| compound | space group | case | method | remark | result |
|---|---|---|---|---|---|
| interfacial H in the Ir(111)/Ta-TaN(0001) coincidence interface (Ta-terminated TaN, WC structure type) | - | most stable site, one solute atom per 1.02 nm², matched at 16:13 surface cells, rotated by 13.9°, TaN strained by 2.7% and 2.7% | r2SCAN | an idealized interface, with no sites tried inside the TaN | shortest H-Ta distance from the solute 1.89 angstrom; shortest H-N distance from the solute 2.44 angstrom; Bader charge of the hydrogen solute -0.56 e; H solute Voronoi volume 10.1 Å³ |
| SiH3 adsorbed on Si(100)-(2×1), with one OH and one H on each dimer, and every OH on the same side of the row | - | coverage 0.85 per nm², intact | r2SCAN+rVV10 | not checked against measurements; at best metastable, as a reacted form is lower in r2SCAN+rVV10; a bond of the surface opens | adsorption energy (negative if bound) -0.84 eV |
| reaction SiH4* + F* → SiH3* + HF* on Mo/Si-terminated tetragonal MoSi2(110) | - | - | r2SCAN+rVV10//rev-vdW-DF2 | the same calculation in rev-vdW-DF2 missed its lab check | E_act vs. separately adsorbed reactants 1.16 eV |
| interstitial H in amorphous In2O3 | - | charge +1, as a hydroxyl whose O is bonded to In at 2.10 Å, In at 2.27 Å, with the next O 1.74 Å from H | r2SCAN | a learned potential made the glass; this method's wavenumbers just missed their lab check | harmonic wavenumber of the O–H stretching mode 3349 cm^-1; O–H distance 0.981 angstrom; q_Bader(H) 0.59 e |
| an O vacancy near the interface of orthorhombic Hf0.5Zr0.5O2(100) on amorphous SiO2 | - | 5.0 Å into the amorphous SiO2 from interface 1, total charge 0, reaction: Si-Si + H2O → Si-OH + H-Si | RPBE | one path at one site in one model; may include a change elsewhere in the stack; the products have a lower arrangement; the start differs between HSE06 and r2SCAN; not checked against measurements | reaction energy, ΔE -1.04 eV |
| Cl/Ge(001)-(2×1) | - | reaction GeH4(g) + Cl* → H* + GeH3Cl(g) (exchange with a surface group; the two bonds swap partners) at a surface Ge atom, 2.56 nm² cell | ωB97M-V//r2SCAN+rVV10 with a CCSD(T) cluster correction | not checked against measurements | pre-reaction adsorption energy, negative when bound -0.15 eV; E_rxn (separated products vs. separated reactants) -0.03 eV; reaction energy excluding product desorption (separated reactants to adsorbed products) -0.40 eV; energy cost of desorbing the gaseous product from the surface 0.37 eV |
| oxygen vacancy near the HfSiO4/Si(001) interface | - | 0.4 Å into the amorphous HfSiO4 from interface 1, the upper (001) face of Si against HfSiO4, at a site bonded to 1 Hf + 1 Si, Fermi level at the VBM of Si, against O2 molecules | HISS | one site in one model; a lower structure may be missing; not checked against measurements | formation energy of the +2 charge state 4.90 eV |
| water-induced Si–N bond scission in aqueous Si(OH)3-NHBH2 (a molecular model of SiBN) | - | 3 further explicit waters, in pure water, an alternative to the lowest path found, direct path with no adduct | DLPNO-CCSD(T)/CBS//B3LYP-D4 plus ωB97M-V/SMD solvation | this method missed its lab check; ωB97M-V's Si-N barriers are far below those from measured etch rates | ΔG‡ at 25 °C (maximum rise in G from the reactants or any prior minimum) 122.8 kJ/mol |
| amorphous In-Ga mixed oxide with a molar In-to-Ga ratio of 1:1 | - | In atom (bonded to 4 O and 1 H; to 5 O without the defect; 1.98 Å from the defect) at interstitial H (charge -1; as H on metal; nearest metals Ga at 1.8 Å, In at 2.0 Å, In at 2.7 Å, In at 3.1 Å and In at 3.4 Å) | r2SCAN | not checked against measurements; a learned potential made the glass; usually not the lowest form at this charge; includes a lasting rearrangement of the glass; without the cell's charged background, about 0.2 eV higher per unit of positive charge; with the core hole its sign may differ | initial-state chemical shift of the In 1s binding energy from its mean in the defect-free film -0.24 eV; In 1s BE shift (initial state only, same atom, defective minus pristine) -0.29 eV |
| asymmetric 35.4° grain boundary (1 -4 1)/(-11 -4 5) (Σ27) in fcc Cu | - | - | r2SCAN | not checked against measurements | grain boundary energy per unit area 1.03 J m⁻² |
| wurtzite-structure GaN containing 25 at.% magnesium and 25 at.% zirconium relative to total cations | - | stress-free, one quasi-random Ga24Mg12Zr12N48 cell | r2SCAN+rVV10 | not checked against measurements | lattice parameter a 3.353 angstrom; unit-cell parameter c 5.178 angstrom |
| bulk polar orthorhombic (Pca21) Hf0.5Zr0.5O2 | - | - | r2SCAN on r2SCAN+rVV10 geometries | not checked against measurements | relative energy with the bulk monoclinic (P21/c) phase set to zero 54.6 meV per cation |
| gas-phase reaction AsH2(SH) → AsH2 + SH | - | - | a collision-limit estimate on PBE0-D3(BJ) | not checked against measurements | log10 of the upper limit to the high-pressure-limit rate constant (s⁻¹) at 200 °C -11.1; log10 of the upper limit to the high-pressure-limit rate constant (s⁻¹) at 300 °C -6.2; log10 of the upper limit to the high-pressure-limit rate constant (s⁻¹) at 400 °C -2.7 |
| cubic TeZn | - | silicon in an interstitial position | G0W0 from r2SCAN + r2SCAN+rVV10 relaxation energies | a lower state may be missing; spin-orbit coupling matters here, and is left out; a charge may not be stable; not converged with the cell's size; not checked against measurements | acceptor ionization energy (0/−1) 1.97 eV; E(−1/−2) - E_VBM 2.06 eV |
| 4H-SiC | P63mc | Ge on Si's site next to interstitial H, 4H polytype, charge 0, spin 1/2, on the quasi-cubic site of Si, about Cs symmetry, nucleus: Si with 4 C at 1.89 to 1.91 Å and 1 H at 1.93 Å, 1.93 Å from the atom with the most spin | HSE06 | this charge is never the stable one; the isotropic part lacks core polarization | smallest-magnitude principal value of the ²⁹Si hyperfine tensor -29.8 MHz; ²⁹Si principal hyperfine coupling constant (intermediate in magnitude) -31.8 MHz; largest-magnitude principal value of the ²⁹Si hyperfine tensor -32.0 MHz |
| amorphous In-Ga-Zn oxide (In:Ga:Zn = 5:1:3) | - | O atom (neighbours Ga at 1.86 Å (which has 4 O), Zn at 1.98 Å (4 O), In at 2.19 Å (6 O), In at 2.21 Å (5 O); 3.99 Å from the defect) at an O vacancy (charge 0; the missing O was bonded to 3 In and 1 Zn; nearest metals In at 1.7 Å, In at 1.9 Å, Zn at 2.2 Å, In at 2.7 Å and In at 3.5 Å), 1 eV broadening, energy scale calibrated to ZnO's measured peak | LAK with a full core hole on r2SCAN geometries | not checked against measurements; a learned potential made the glass | X-ray absorption cross-section σ at O K-edge peak 1 of 2 1.07 Mb; O K-edge XAS intensity at the top of peak 2 of 2 (as a cross section) 0.49 Mb |